First-principles data

| Formula | Symmetry | Case | Functional | Remark | Result |
|---|---|---|---|---|---|
| LaFe2Si | - | (11-20) film, about 8 Å thick (on the ordered crystal's own axes), with Os for the outermost Fe | hybrid DFT (HSE06) | - | near-Fermi-level density of states (DOS, window half-width ≈ 0.2 eV) 0.418 states/eV per atom; spin polarization near the Fermi level -8.38 %; maximum site-projected spin moment 2.693 μB |
| Ga<sub>8</sub>Te<sub>2</sub>Se<sub>5</sub>S | P1 | As atom occupying a Te lattice site (site 2 of 2), sublattice concentration 1/4 | DFT (LDA) | - | calculated occupied-unoccupied gap 0.000 eV |
| NiCo | - | (001) thin film, film thickness ca. 8 Å, Miller–Bravais indices {10-11} in the hexagonal parent, Fe substitution at the outermost Co positions | DFT-PBEsol | - | total magnetic moment per atom 1.44 μ_B/atom |
| TiZr<sub>4</sub>HfN<sub>6</sub> | P4mm | - | HSE12s | - | near-Fermi-level density of states (DOS, window half-width ≈ 0.4 eV) 0.304 states/eV per atom |
| Cr<sub>2</sub>MnSe<sub>4</sub> | Fd-3m | - | MS0 | - | maximum site-projected spin moment 4.384 μB |
| TlF | - | (010) film, about 9 Å thick, with Cs for the outermost Tl | hybrid DFT (HSE06) | - | calculated min. direct gap 4.380 eV |
| Na2S2O7 | P-1 | neutral O vacancy (site 7 of 7), 44-atom cell, from the pure elements | DFT (LDA) | doubtful: it includes the strain energy of another functional's geometry | defect formation energy 2.71 eV |
| BaCaZn2Sn2 | P-3m1 | - | hybrid DFT (HSE06) | - | near-Fermi-level density of states (DOS, window half-width ≈ 0.2 eV) 0.126 states/eV per atom |
| Ga<sub>11</sub>Al<sub>2</sub>Ag<sub>13</sub>O<sub>26</sub> | P-1 | large pair separation | r2SCAN+SOC | doubtful: it includes the strain energy of another functional's geometry | E(pair) − E(isolated defects) -0.004 eV |
| ZrIn<sub>2</sub>I<sub>6</sub> | R-3 | 2D sheet, 1-layer | r2SCAN+rVV10 | - | E<sub>form</sub> -1.03 eV per atom |
| BiInTe<sub>2</sub> | R3m | (11-20) slab, film thickness 13.1 Å | TASK | - | E<sub>vac</sub> − E<sub>CBM</sub> 3.35 eV |
| Bi<sub>2</sub>SnLa | P4/mmm | neutral He interstitial, 32-atom supercell, referenced to the pure elements | DFT-PBEsol | - | defect formation energy 1.48 eV |
| Al<sub>3</sub>Ga<sub>2</sub>In<sub>2</sub>N<sub>7</sub> | R3m | neutral N vacancy (site 4 of 7), 42-atom supercell, referenced to the pure elements | PET-OMat-S (machine-learned potential) | - | defect formation energy 0.93 eV |
| CaZn2GaAl | I-4m2 | (100) surface, 4.1 Å film | hybrid DFT (HSE06) | - | work function φ 3.50 eV |
| ZnCaBa<sub>4</sub> | - | (101) thin film, around 8 Å in thickness, indices relative to the ordered structure's axes | DFT-PBEsol | - | lattice parameter along the a axis 4.107 Å; unit-cell edge length b 16.92 Å; mean NN distance 3.508 Å; geometric thickness (center to center of the outermost atoms) 8.301 Å |
| InZnNO | Pca2<sub>1</sub> | neutral O vacancy, 32-atom supercell, referenced to the pure elements | r2SCAN+D3(BJ) | - | defect formation energy 4.24 eV |